Simulation summary

formula, symmetry, case, functional, remark, result
ullmannite-type PdSSb, P2_13, r2SCAN structure, LAK + Boltzmann transport with a constant relaxation time, the same calculation in r2SCAN missed its lab check on Hall coefficients for a constant mean free path; the mean Hall coefficient's sign depends on the scattering that is assumed, "ordinary RH (295 K, B → 0) -9.90 ×10⁻¹⁰ m³/C"
HfPV, Pnma, "r2SCAN structure, axes b < a < c", LAK + Boltzmann transport with a constant mean free path, the same calculation in r2SCAN missed its lab check; a component's sign depends on the scattering that is assumed, "ordinary Hall coefficient R0 at 295 K in a weak field parallel to a (negative for electron-like carriers) 1.14 ×10⁻¹⁰ m³/C; ordinary Hall coefficient for B ∥ b and ωcτ ≪ 1 at 295 K (RH < 0 for electrons) 2.35 ×10⁻¹⁰ m³/C; low-field ordinary RH (295 K, H ∥ c) -5.32 ×10⁻¹⁰ m³/C; ordinary Hall effect (OHE) coefficient averaged over orientations at 295 K (weak field, negative for electrons) -0.612 ×10⁻¹⁰ m³/C"
AuIn2Na, Cmcm, "r2SCAN structure, axes a < c < b", r²SCAN + Boltzmann transport with a constant mean free path, "this method missed its lab check; the mean Hall coefficient's sign depends on the scattering that is assumed; the bands' parts of the mean Hall coefficient nearly cancel, so unequal scattering could change even its sign", "ordinary Hall coefficient R0 at 295 K in a weak field parallel to a (negative for electron-like carriers) -1.73 ×10⁻¹⁰ m³/C; ordinary Hall coefficient for B ∥ b and ωcτ ≪ 1 at 295 K (RH < 0 for electrons) 1.39 ×10⁻¹⁰ m³/C; low-field ordinary RH (295 K, H ∥ c) 1.61 ×10⁻¹⁰ m³/C; ordinary Hall effect (OHE) coefficient averaged over orientations at 295 K (weak field, negative for electrons) 0.423 ×10⁻¹⁰ m³/C"
In2Zr, I4_1/amd, r2SCAN structure, PBEsol + Boltzmann transport with a constant relaxation time, the same calculation in r2SCAN missed its lab check on Hall coefficients for a constant mean free path; a component's sign depends on the scattering that is assumed, "ordinary Hall coefficient R0 at 295 K in a weak field parallel to a (negative for electron-like carriers) 2.31 ×10⁻¹⁰ m³/C; low-field ordinary RH (295 K, H ∥ c) -1.37 ×10⁻¹⁰ m³/C; ordinary Hall effect (OHE) coefficient averaged over orientations at 295 K (weak field, negative for electrons) 1.08 ×10⁻¹⁰ m³/C"
beta-thallium metal, -, r2SCAN structure, LAK + Boltzmann transport with a constant relaxation time, the same calculation in r2SCAN missed its lab check on Hall coefficients for a constant mean free path; the lattice has imaginary phonons at 295 K in one or more functionals, "ordinary RH (295 K, B → 0) -0.539 ×10⁻¹⁰ m³/C"
CaPt5, P6/mmm, r2SCAN structure, r²SCAN + Boltzmann transport with a constant mean free path, "this method missed its lab check; the mean Hall coefficient's sign depends on the scattering that is assumed; the bands' parts of the mean Hall coefficient nearly cancel, so unequal scattering could change even its sign", "ordinary Hall coefficient R0 at 295 K in a weak field parallel to a (negative for electron-like carriers) -2.09 ×10⁻¹⁰ m³/C; low-field ordinary RH (295 K, H ∥ c) -0.565 ×10⁻¹⁰ m³/C; ordinary Hall effect (OHE) coefficient averaged over orientations at 295 K (weak field, negative for electrons) -1.58 ×10⁻¹⁰ m³/C"
CaIn4Rh, Pmma, "r2SCAN structure, axes b < c < a", PBEsol + Boltzmann transport with a constant relaxation time, the same calculation in r2SCAN missed its lab check on Hall coefficients for a constant mean free path, "ordinary Hall coefficient R0 at 295 K in a weak field parallel to a (negative for electron-like carriers) 8.01 ×10⁻¹⁰ m³/C; ordinary Hall coefficient for B ∥ b and ωcτ ≪ 1 at 295 K (RH < 0 for electrons) 11.0 ×10⁻¹⁰ m³/C; low-field ordinary RH (295 K, H ∥ c) 7.14 ×10⁻¹⁰ m³/C; ordinary Hall effect (OHE) coefficient averaged over orientations at 295 K (weak field, negative for electrons) 8.71 ×10⁻¹⁰ m³/C"
LiSe2Zr, P-3m1, r2SCAN structure, r²SCAN + Boltzmann transport with a constant relaxation time, this method missed its lab check on Hall coefficients for a constant mean free path; the lattice has imaginary phonons at 295 K in one or more functionals; so anisotropic that a polycrystal's value can lie far from the mean, "ordinary Hall coefficient R0 at 295 K in a weak field parallel to a (negative for electron-like carriers) -0.249 ×10⁻¹⁰ m³/C; low-field ordinary RH (295 K, H ∥ c) -2.72 ×10⁻¹⁰ m³/C; ordinary Hall effect (OHE) coefficient averaged over orientations at 295 K (weak field, negative for electrons) -1.07 ×10⁻¹⁰ m³/C"